BaNiZnAs<sub>2</sub> [I-4m2], (100)-oriented surface, film thickness 8.2 Å; vdW-DF; work function Φ 3.72 eV
Sc4InAl [P-6m2], (11-20) surface, 7.4 Å film; DFT-HSE06; work function Φ 3.93 eV
TaMnPt2 [I4/mmm], (100) surface, 3.9 Å film; DFT-r2SCAN; work function Φ 4.73 eV
ScZrNi<sub>2</sub> [Fm-3m], (110)-oriented surface, film thickness 8.9 Å; DFT-HSE06; work function Φ 3.48 eV
YAuCuIn, (110) film, about 10 Å thick; DFT-r2SCAN; work function Φ 3.85 eV
ScZrN<sub>2</sub> [P4/mmm], (110)-oriented surface, film thickness 4.5 Å; DFT-r2SCAN; work function Φ 2.03 eV
Sr<sub>2</sub>Cu<sub>6</sub>As<sub>5</sub> [I4/mmm], (101)-oriented surface, film thickness 4.1 Å; DFT-r2SCAN; work function Φ 3.70 eV
Hf<sub>2</sub>RuAl<sub>3</sub> [P6<sub>3</sub>/mmc], (10-10)-oriented surface, film thickness 13.6 Å; DFT-r2SCAN; work function Φ 3.80 eV
MgAu<sub>2</sub>Ga [P6<sub>3</sub>/mmc], (10-10)-oriented surface, film thickness 11.4 Å; DFT-r2SCAN; work function Φ 4.21 eV
InSbO<sub>3</sub>, mercury incorporated on the indium sublattice (Hg<sub>In</sub>) in a sheet, 1 of 6 replaced; DFT-HSE06 (remark: doubtful: a missing or small moment may come from starting with too little spin, or none); work function Φ 5.99 eV
NpIrSn [P-62m], (10-10)-oriented surface, film thickness 19.0 Å; DFT (LDA); work function Φ 3.59 eV
In<sub>2</sub>AlN<sub>3</sub> [P-3m1], (10-10)-oriented surface, film thickness 10.9 Å; r²SCAN+D3(BJ); work function Φ 5.09 eV
DyCuSi [P63/mmc], (11-20) surface, 6.1 Å film; DFT-PBEsol; work function Φ 4.03 eV
LaScP<sub>2</sub> [R-3m], (10-10)-oriented surface, film thickness 11.5 Å; DFT-r2SCAN; work function Φ 2.99 eV
SrPdP [P-6m2], (11-20)-oriented surface, film thickness 8.2 Å; DFT-r2SCAN; work function Φ 3.40 eV
WRh3 [Pm-3m], (311) surface, 10.4 Å film; vdW-DF3-opt2; work function Φ 4.85 eV
TaRu<sub>5</sub>Si<sub>4</sub> [P4/mmm], (101)-oriented surface, film thickness 11.4 Å; SG4; work function Φ 4.51 eV
ZrTiSnS<sub>6</sub>, antimony incorporated on the sulfur sublattice (Sb<sub>S</sub>) (site 1 of 2) in a sheet, 1 of 24 replaced; DFT-PBEsol (remark: doubtful); work function Φ 5.68 eV
LaPdGaAl<sub>2</sub>, slab model of the (100) surface, ~9 Å thick ({100} of the parent tetragonal lattice), outermost Al replaced by Si; BEEF-vdW; work function Φ 4.01 eV
FeB [Cmcm], (100) surface, 8.5 Å film; MS-B86bl; work function Φ 4.31 eV; vs experiment: FeB (Pnma): work function = 3.6 eV
Co<sub>2</sub>NiAl<sub>5</sub> [I4mm], (100)-oriented surface, film thickness 7.9 Å; DFT-r2SCAN; work function Φ 4.59 eV
Co<sub>2</sub>Ga<sub>2</sub>Ge [P-3m1], (10-10)-oriented surface, film thickness 6.8 Å; DFT-r2SCAN; work function Φ 4.58 eV
Ta<sub>2</sub>TiSiC<sub>4</sub> [P3m1], (11-20)-oriented surface, film thickness 8.2 Å; DFT (LDA); work function Φ 4.23 eV
Sc<sub>2</sub>SnO<sub>2</sub> [I4/mmm], (100)-oriented surface, film thickness 7.1 Å; SG4; work function Φ 3.04 eV
Cu<sub>7</sub>Al<sub>3</sub> [C2/m], (100)-oriented surface, film thickness 6.4 Å; DFT-HSE06; work function Φ 4.42 eV
Ag7In6 [R-3m], (10-11) surface, 9.6 Å film; r²SCAN+D4; work function Φ 4.24 eV
Mn<sub>2</sub>PtNi<sub>9</sub> [P-3m1], (0001)-oriented surface, film thickness 12.3 Å; DFT-r2SCAN; work function Φ 5.05 eV
NiTa<sub>2</sub>Se<sub>6</sub>, bismuth incorporated on the selenium sublattice (Bi<sub>Se</sub>) (site 2 of 3) in a sheet, 1 of 18 replaced; DFT-PBEsol (remark: doubtful); work function Φ 4.84 eV
LaCoSb2 [P4/nmm], (101) surface, 4.0 Å film; DFT-HSE06 (remark: doubtful); work function Φ 4.25 eV
Sc<sub>3</sub>CuZn<sub>3</sub>Si<sub>2</sub> [P-62m], (10-10)-oriented surface, film thickness 16.6 Å; r²SCAN+D3(BJ); work function Φ 3.44 eV
Y2NiZn, (110) film, about 10 Å thick; HSE12; work function Φ 3.22 eV
HfPtSi<sub>2</sub> [Pmn2<sub>1</sub>], (010)-oriented surface, film thickness 5.7 Å; DFT-r2SCAN; work function Φ 4.60 eV